DFT results

Formula; System; Method; Electron affinity [eV]
trirutile LiNbWO6; (100) facet, 7.0 Å thick film; sX-LDA; 5.15